{"formula": "TiN(111)/o-Hf0.5Zr0.5O2/TiN(111) capacitor", "case": "Zr atom (bonded to 7 O at 2.02 to 2.41 Å; 4.0 Å from the defect's centre; 2.7 Å into the orthorhombic Hf0.5Zr0.5O2 from the electrode's outer plane that the polarization points towards) at Cl on O's site (1.6 Å into the orthorhombic Hf0.5Zr0.5O2 from the electrode's outer plane that the polarization points towards) in a stack", "xc": "r2SCAN ΔSCF", "remark": "atoms' shifts narrowly missed their lab check; one small model of the interface; includes a wider rearrangement of the stack; atoms move off their sites; the stack's own moments are left out; a final state screened by an electron from the metal, up to 1 eV under the poorly screened one; the oxide's binding energies are probably too high", "Zr 3d binding-energy shift from gaseous ZrF4 (Fermi-level reference for the solid, vacuum-level reference for the gas) [eV]": -9.21}
{"formula": "Bi at the Cu(111)/Ti(0001) coincidence interface", "case": "one solute atom per 0.66 nm², matched at 4:3 surface cells, rotated by 30°, Ti strained by -0.6% and -0.6%", "xc": "DFT-PBEsol", "remark": "not checked against measurements; an idealized interface, with no sites tried inside the Ti", "solute segregation energy to the lowest-energy site from a substitutional site in bulk Cu (negative if bound) [eV]": -0.46}
{"formula": "amorphous Si3N4 surface with 4.3 F/nm² and 4.3 NH/nm²", "case": "etch step (*N)SiF3 + CHF3(g) → *N(CHF2) + SiF4(g) (CHF3 breaking the last Si-N back bond; once the site has reacted with 2 HF), at the Si that starts bonded to F at 1.57, F at 1.58, F at 1.58 and N at 1.67 Å, whose 1.67 Å bond breaks, 1.16 nm² cell", "xc": "r2SCAN+rVV10", "remark": "one patch of a glass that a learned potential made; one site of one small amorphous model; the surface is metastable, as it has a lower form", "zero-point vibrational energy (ZPVE) correction to the barrier height from the adsorbed state [eV]": -0.08, "ZPE correction to E_TS (referenced to the separated reactants) [eV]": -0.06, "ZPE correction to E_ads (before reaction) [eV]": 0.02}
{"formula": "SiHCl2* on TaSi2(10-12) (Si-terminated) with 9.2 Cl per nm² pre-adsorbed", "case": "1.53 nm² cell", "xc": "RPBE//rev-vdW-DF2", "remark": "the same calculation in rev-vdW-DF2 missed its lab check on clean surfaces; the surface itself rearranges; the layer rearranges into a higher form than its reference, and a lower one may exist; an adsorbed state may be short-lived; the layer has a lower arrangement that the search missed; may include a further rebuilding of the surface; the layer is metastable", "formation energy relative to HCl(g), SiH4(g) and H2(g) [eV]": 0.52, "adsorption energy relative to that on the clean surface (positive = destabilized) [eV]": 2.03}